First-principles data

Compound & System & Method & Remark & Result \\
\hline
InGaZnO4 quenched into the amorphous state at 270 K ps⁻¹ & In atom (bonded to 6 O at 2.02 to 2.45 Å), defect-free, quenched sample 3 & DFT-r2SCAN & such values missed their lab check, which had only other elements; a learned potential made the glass & quadrupole coupling C_Q of ¹¹⁵In 357 MHz; field-gradient asymmetry η 0.82 \\
In-Ga-Zn oxide (amorphous, 2:1:1 metal atomic ratio) & In atom (bonded to 6 O; 3.38 Å from the defect) at interstitial H (charge -1; as H on metal; nearest metals Zn at 1.6 Å, In at 1.8 Å, In at 3.2 Å, In at 3.4 Å and Ga at 3.5 Å) & LAK on r2SCAN geometries & such values missed their lab check, which had only other elements; a learned potential made the glass; usually not the lowest form at this charge; includes a lasting rearrangement of the glass; the sign means little, as η is near 1 & quadrupole coupling C_Q of ¹¹⁵In 209 MHz \\
In-Ga-Zn oxide (amorphous, 4:1:1 metal atomic ratio) & In atom (bonded to 6 O; to 5 O without the defect; 3.63 Å from the defect) at interstitial H (charge -1; as H on metal; nearest metals In at 1.8 Å, In at 2.5 Å, In at 2.9 Å, Zn at 3.3 Å and Zn at 3.5 Å) & HSE06 on r2SCAN geometries & such values missed their lab check, which had only other elements; a learned potential made the glass; usually not the lowest form at this charge; includes a lasting rearrangement of the glass & quadrupole coupling C_Q of ¹¹⁵In -201 MHz \\
amorphous In-Ga-Zn oxide (In:Ga:Zn = 2:1:2) & In atom (with a share of the trapped electrons; neighbours O at 2.16, 2.17, 2.21 and 2.25 Å; nearest metal Zn at 2.62 Å; 2.85 Å from the defect) at interstitial H (charge -1; as a hydroxyl; nearest metals Zn at 2.4 Å, Zn at 2.4 Å, Zn at 2.6 Å, In at 2.9 Å and In at 3.0 Å) & LAK on r2SCAN geometries & such values missed their lab check, which had only other elements; a learned potential made the glass; it may ionize in a larger cell; metals trap two of the electrons, and in HSE06 such forms are almost never as stable as charge +1; includes a lasting rearrangement of the glass & quadrupole coupling C_Q of ¹¹⁵In -215 MHz; field-gradient asymmetry η 0.51 \\
In-Ga-Zn oxide (amorphous, 3:1:1 metal atomic ratio) & In atom (bonded to 5 O and 1 H; to 6 O without the defect; 2.32 Å from the defect) at an O vacancy holding one H (charge -1; as H on metal; the missing O was bonded to 3 In and 1 Ga; nearest metals Ga at 1.7 Å, In at 2.4 Å, In at 2.6 Å, In at 2.9 Å and In at 3.4 Å) & LAK on r2SCAN geometries & such values missed their lab check, which had only other elements; a learned potential made the glass; it may ionize in a larger cell; metals trap two of the electrons, and in HSE06 such forms are almost never as stable as charge +1; includes a lasting rearrangement of the glass & quadrupole coupling C_Q of ¹¹⁵In -241 MHz \\
amorphous In-Zn mixed oxide with a molar In-to-Zn ratio of 1:1 & In atom (bonded to 5 O; 3.89 Å from the defect) at interstitial H (charge -1; as a hydroxyl; nearest metals In at 2.6 Å, In at 2.7 Å, In at 2.7 Å, Zn at 2.9 Å and Zn at 3.1 Å) & HSE06 on r2SCAN geometries & such values missed their lab check, which had only other elements; a learned potential made the glass; metals trap two of the electrons, and in HSE06 such forms are almost never as stable as charge +1; includes a lasting rearrangement of the glass & quadrupole coupling C_Q of ¹¹⁵In -245 MHz \\
In-Ga-Zn oxide (amorphous, 10:1:1 metal atomic ratio) & In atom (with a share of the trapped electrons; neighbours O at 2.12, 2.16, 2.18, 2.25 and 2.48 Å; nearest metal In at 2.74 Å; 5.03 Å from the defect) at interstitial H (charge -1; as a hydroxyl; nearest metals In at 2.6 Å, Zn at 2.6 Å, In at 2.7 Å, In at 2.8 Å and Zn at 2.9 Å) & DFT-r2SCAN & such values missed their lab check, which had only other elements; a learned potential made the glass; it may ionize in a larger cell; metals trap two of the electrons, and in HSE06 such forms are almost never as stable as charge +1 & quadrupole coupling C_Q of ¹¹⁵In -174 MHz; field-gradient asymmetry η 0.80 \\
amorphous In-Zn mixed oxide with a molar In-to-Zn ratio of 1:2 & In atom (bonded to 6 O at 2.09 to 2.54 Å), defect-free, quenched sample 2 & r2SCAN with semicore states & such values missed their lab check, which had only other elements; a learned potential made the glass & quadrupole coupling C_Q of ¹¹⁵In 177 MHz \\